MgCN2 [P6_3/mmc, No. 194], In-on-Mg substitution, substitution level 1/18
functional: HSE06
calculated largest spacing between adjacent energy levels near the Fermi level: 3.333 eV
calculated gap between the highest occupied and lowest unoccupied levels: 0.000 eV

LiAgCl2 [I-42d, No. 122], neutral Cl vacancy defect, cell size N_atoms = 32
functional: HISS
calculated largest spacing between adjacent energy levels near the Fermi level: 2.091 eV
calculated gap between the highest occupied and lowest unoccupied levels: 1.228 eV
total spin moment ms of the cell: 1 μB
largest on-site spin moment: 0.139 μB

B3As2Sb [I-4m2, No. 119], P-on-As substitution, substitution level 1/10
functional: HSE06
calculated largest spacing between adjacent energy levels near the Fermi level: 1.430 eV
calculated gap between the highest occupied and lowest unoccupied levels: 1.430 eV

4M-YSeF
functional: RS-DDH
calculated largest spacing between adjacent energy levels near the Fermi level: 3.528 eV
calculated gap between the highest occupied and lowest unoccupied levels: 3.528 eV

K3Ag3As2 [R-3m, No. 166], S-on-As substitution, substitution level 1/8
functional: r²SCAN
calculated largest spacing between adjacent energy levels near the Fermi level: 1.381 eV
calculated gap between the highest occupied and lowest unoccupied levels: 0.000 eV

Al3P2Sb [Imm2, No. 44], neutral Sb on the P site, cell size N_atoms = 54
functional: MS2
calculated largest spacing between adjacent energy levels near the Fermi level: 1.048 eV
calculated gap between the highest occupied and lowest unoccupied levels: 1.048 eV

BaCu2O4 [I4_1/a, No. 88]
functional: HSE06
calculated largest spacing between adjacent energy levels near the Fermi level: 2.163 eV
calculated gap between the highest occupied and lowest unoccupied levels: 2.163 eV

Ba6Ni5O15 [R32, No. 155], Se-on-Ni substitution (site 2 of 3), substitution level 1/5
functional: HSEsol
calculated largest spacing between adjacent energy levels near the Fermi level: 2.487 eV
calculated gap between the highest occupied and lowest unoccupied levels: 2.487 eV
total spin moment ms of the cell: 4 μB
largest on-site spin moment: 1.660 μB

WMo3S4Se4 [Imm2], As substituting for S (next to 2 Mo and 1 W), 6.25% As
functional: HLE16
calculated largest spacing between adjacent energy levels near the Fermi level: 0.882 eV
calculated gap between the highest occupied and lowest unoccupied levels: 0.000 eV

Tl2HgSe2 [P2_1/c, No. 14]
functional: GW (G₀W₀@r2SCAN)
calculated largest spacing between adjacent energy levels near the Fermi level: 1.097 eV
calculated gap between the highest occupied and lowest unoccupied levels: 1.097 eV

MoO3 [Pnna, No. 52]
functional: HSE06
calculated largest spacing between adjacent energy levels near the Fermi level: 3.123 eV
calculated gap between the highest occupied and lowest unoccupied levels: 3.123 eV
expt.: MoO3 (Pnma): band gap = 2.9 eV

thortveitite-type Ca2As2O7 [C2/m, No. 12], Ge-on-As substitution, substitution level 1/6
functional: r²SCAN
calculated largest spacing between adjacent energy levels near the Fermi level: 3.287 eV
calculated gap between the highest occupied and lowest unoccupied levels: 0.813 eV